LAK predicts that Ag$_2$PdSn [P3m1, no. 156] has a mean density of states in a window of roughly ±0.2 eV centred on E$_F$ of 0.284 states/eV per atom.

hybrid DFT (HSE06) predicts that GeAsSe [Pnna, no. 52] has a computed energy band gap of 2.3 eV.

r2SCAN-L predicts that Nb2Co3Zn2 [R-3m] (spins ferromagnetic) has a mean density of states in a window of roughly ±0.4 eV centred on E$_F$ of 0.533 states/eV per atom, a spin polarization near E$_F$ of 9.26 % and a maximum spin magnetic moment on a single atom of 1.221 μ_B.

SOGGA gives BaSrPt [P4/nmm] a mean density of states in a window of roughly ±0.2 eV centred on E$_F$ of 0.615 states/eV per atom, an elastic modulus C$_{11}$ of 43.13 GPa, an elastic modulus C$_{12}$ of 18.59 GPa, an elastic modulus C$_{13}$ of 29.57 GPa, an elastic modulus C$_{33}$ of 57.81 GPa and an elastic modulus C$_{44}$ of -4.36 GPa.

hybrid DFT (HSE06) predicts that SrMgTi$_2$N$_4$ [P4mm, no. 99] has a computed energy band gap of 2.0 eV.

r2SCAN+D4 predicts that CO$_2$ [Pa$\bar{3}$, no. 205] (under 2 GPa) has a computed E$_g$^dir of 7.665 eV.

DFT-PBEsol predicts that Zr$_4$Ir$_2$Co [R$\bar{3}$m, no. 166] has a volume of 19 Å³/atom.

DFT (r2SCAN) gives SnGe [P63mc] a volume of 29 Å³/atom.

DFT (r2SCAN) gives ordered PbS$_{0.2}$Te$_{0.8}$ [Imm2, no. 44] a ΔE$_f$ of -0.5 eV per atom.

rev-vdW-DF2 gives In4Ga2Te3Se3 [P3m1] a volume of 31 Å³/atom.

DFT (r2SCAN) predicts that NbPdSi [Pnma, no. 62] ((010)-plane biaxial strain: +2.4%, cell clamped out of plane) has an average nearest-neighbor distance of 2.549 Å, a minimum distance from Pd to its nearest neighbors of 2.457 Å and a longest Pd bond length in the first coordination shell of 2.542 Å.

DFT (LDA) predicts that Sc$_4$SnPTe$_2$ [P2/m, no. 10] (remark: doubtful: it includes the strain energy of another functional's geometry) has a ΔE$_f$ of -1.2 eV per atom.

MACE-MPA-0 (machine-learned potential) predicts that MgSn$_5$Te$_6$ [C2/m, no. 12] (remark: without LO-TO splitting) has a highest Γ-point phonon frequency of 148 cm⁻¹.

r2SCAN+SOC predicts that MoS2 [R-3m] (remark: doubtful: it includes the strain energy of another functional's geometry) has a ΔE$_f$ of -0.7 eV per atom. Experimentally, MoS2 (P63/mmc) has a formation enthalpy of -275 kJ/mol (298 K).

hybrid DFT (HSE06) predicts that Sn2SiSe3S [Cm] (Cm order with 39% unlike pairs) (remark: doubtful: it relaxed to a cell whose proportions differ from the given one's by over 8%) has a computed energy band gap of 1.4 eV.

PET-OMat-S (machine-learned potential) predicts that Rh4NiPt5 [P3m1] has a G$_H$ of 50.00 GPa, a Hill Young's modulus E$_H$ of 139.8 GPa, an elastic modulus C$_{11}$ of 352.8 GPa, an elastic modulus C$_{12}$ of 179.2 GPa, an elastic modulus C$_{13}$ of 166.9 GPa and an elastic modulus C$_{33}$ of 330.1 GPa.